Computed values

According to r2SCAN+rVV10, Zr2PdSb3(001) (P-4m2) has a work function Φ of 4.91 eV.
At the r2SCAN level, the (110) surface of FeZn (P4/mmm) shows a work function Φ of 4.37 eV.
At the r2SCAN level, Zr6ON2(103) (Pnnm) shows a work function Φ of 3.16 eV.
At the r2SCAN level, Li2Cu3(100) (P-1) shows a work function Φ of 3.10 eV.
At the r2SCAN level, Ag4Zn3(103) (I4/mmm) shows a work function Φ of 4.22 eV.
At the r2SCAN level, the (321) surface plane of Mn (elemental manganese) (Im-3m) shows a work function Φ of 4.09 eV. When Mn (I-43m) is measured, the work function is 4 eV (value at 0 K).
According to PBEsol, the (001) surface of SrTi2As2O (P4/mmm) has a work function Φ of 1.96 eV.
According to r2SCAN, K5Sb2P2(100) (C2/m) has a work function Φ of 1.56 eV.
At the r2SCAN level, KPd2Pb(0001) (P63/mmc) shows a work function Φ of 1.55 eV.
According to r2SCAN, Li2SrAg2(110) (I4/mmm) has a work function Φ of 3.02 eV.
According to r2SCAN, Zr6N(2-1-11) (P-31m) has a work function Φ of 3.66 eV.
At the r2SCAN level, V5Si3N(11-22) (P63/mcm) shows a work function Φ of 4.38 eV.
According to r2SCAN, ordered Sr0.75Ca0.25Ge2(01-12) (R32) has a work function Φ of 4.20 eV.
At the r2SCAN level, the (131) surface of La2Pd4Cu3 (Cmce) shows a work function Φ of 3.81 eV.
According to r2SCAN, Sr2Cd6In(11-21) (P-3m1) has a work function Φ of 3.28 eV.
At the r2SCAN+rVV10 level, the (111) surface of HfZn2Ga (P4/mmm) shows a work function Φ of 4.37 eV.
At the r2SCAN level, Sc2InS4(310) (Fd-3m) shows a work function Φ of 4.11 eV.
According to r2SCAN+rVV10, YSe5(010) (Cmcm) has a work function Φ of 6.04 eV.
According to r2SCAN, GdRu3B2(11-20) (P6/mmm) has a work function Φ of 3.91 eV.
According to r2SCAN, YPd7As2(118) (I4/mmm) has a work function Φ of 4.65 eV.
At the r2SCAN level, Fe13Ge2(110) (C2/m) shows a work function Φ of 4.24 eV.
According to r2SCAN+rVV10, LaPdCd2(170) (Cmcm) has a work function Φ of 3.31 eV.
At the r2SCAN level, the (30-31) surface of Mn3Sn2Ge (P6/mmm) shows a work function Φ of 4.39 eV.
According to r2SCAN, PrAl2Si2(10-11) (P-3m1) has a work function Φ of 3.47 eV.